Simulation summary

A Cd substitutional on Zn (Cd_Zn) (site 2 of 2) in beryllium mercury zinc sulfide BeHgZn2S4 (space group R3m) (1 out of 8) was studied in hybrid DFT (HSE06) (remark: doubtful: it includes the strain energy of another functional's geometry), where its energy of substitution equals 0.6 eV.